Computed values

## VSn2O6 in P42/mnm, on the lattice of MoSn2O6
hybrid DFT (HSE06) results
theoretical band gap: 2.99 eV

## Sn2CoN2 in I4/mmm
PBEsol+SOC results
density of states within about 0.2 eV of the Fermi level: 0.653 states/eV per atom
largest orbital moment on one atom, in size: 0.166 μB

## Fe₂AgSe₂ in I4/mmm
PET-OMat-S (machine-learned potential) results
lowest optical phonon at the zone centre (negative if imaginary): 14.29 cm⁻¹

## Mn3GeTe4 in I-42m
r2SCAN+rVV10 results
remark: not the ground state
largest spin moment on one atom: 4.584 μB